DFT results

Mo4GaGeC2 in P-6m2, #187 by MACE-MPA-0 (machine-learned potential) => Voigt–Reuss–Hill shear modulus 72.35 GPa, Hill-averaged Young's modulus 192.3 GPa, C11 301.7 GPa, C12 124.7 GPa, C13 155.3 GPa, C33 224.0 GPa
ScB3N4 in Cm, #8 by r2SCAN+rVV10 => m_h* (harmonic average over directions) 0.754 m₀
Ag4Zn2TiGeSe8 in C2, #5 by AM05 (remark: doubtful: it includes the strain energy of another functional's geometry) => ΔE_f -0.4 eV atom⁻¹
A15 Ti3Ir in Pm-3n, +2% uniaxial strain along [001] by DFT (PBEsol) => DOS within ~0.2 eV of E_F 1.323 states/eV per atom, E_strained − E_unstrained 1.016 meV/atom, stress along the uniaxial loading direction (positive for tension) 1.379 GPa
WIr2 in C2/m, #12 by DFT (PBEsol) => elastic Debye temperature θ_D 401.2 K
CaTeSe2 in P4mm, #99 by DFT (PBEsol) (remark: doubtful: the k-mesh, or the interpolation on it, may be too coarse) => DOS within ~0.2 eV of E_F 0.032 states/eV per atom
Ge4SnSTe4 in R-3m by BEEF-vdW => cell volume per atom 28 Å^3/atom
Mg3Pd4Ga2 in P-3m1, +2.4% biaxial strain in the (0001) plane, other dimensions held by SOGGA (remark: doubtful) => DOS within ~0.2 eV of E_F 0.377 states/eV per atom, E_strained − E_unstrained 15.01 meV/atom
Nd2MnIr2 in C2/m, #12 by PET-OMat-S (machine-learned potential) (remark: doubtful) => elastic Debye temperature θ_D 190.0 K
In3Ga4P6As in Cm, #8, (100)-plane biaxial strain: -2.25% by DFT (PBEsol) => m_h* (harmonic average over directions) 0.168 m₀, E_strained − E_unstrained 11.03 meV/atom, mean in-plane stress (negative in compression) -3.473 GPa
MgHfZnCd in I4/mmm, #139 by DFT (PBEsol) => ΔE_f -0.1 eV atom⁻¹
CuAg2Sn4 in C2/m, #12 by DFT (PBEsol) => bulk modulus 76 GPa
TaAlGe in I4mm, #107 by hybrid DFT (HSE06) => calculated electronic band gap 0.0 eV
C4H21NO6 in P21/m, at 0.5 GPa by rVV10 (remark: without LO-TO splitting) => highest optical phonon frequency at Γ 3299 cm^-1
Mn2C in Pnnm, #58 by DFT (PBEsol) => DOS within ~0.2 eV of E_F 1.218 states/eV per atom, degree of spin polarisation around E_F 39.82 %, largest single-site spin moment (m_max) 1.508 μB
KAlTe2 in P42/m, #84 by mBJ => average electron effective mass 1.12 m₀
2H-copper aluminum dioxide by PBEsol+DMFT => largest paramagnetic-state d-shell local moment at long times 0.003 μB, instantaneous d-shell moment (maximum over sites) 0.363 μB
W3Se3S2Te in Cm, #8 by DFT-LDA => cell volume per atom 19 Å^3/atom
C8H4N2S2 in P21/c, #14, under 6 GPa pressure by r2SCAN+D3(BJ) => calculated electronic band gap 2.6 eV
Hf6PtSn in P3 by MS2 => calculated electronic band gap 0.0 eV
Ti2Rh2Co2ZnAl in Pmmm, #47 by HSE03 => DOS within ~0.4 eV of E_F 0.478 states/eV per atom
hafnium trisulphide in P21/m, #11, +3% uniaxial deformation along [100] by TASK => m_h* (harmonic average over directions) 0.844 m₀
Pb3ZnS2Te2 in P3m1, #156 by DFT (PBEsol) (remark: without LO-TO splitting) => highest optical phonon frequency at Γ 282 cm^-1
L10 NiPt in P4/mmm, +1.2% biaxial strain in the (100) plane by DFT-LDA => net magnetization 0.0 μ_B/atom; vs measured: unstrained NiPt (disordered, Fm-3m): saturation moment per atom 0.25 μB (disordered, vibrating sample magnetometer)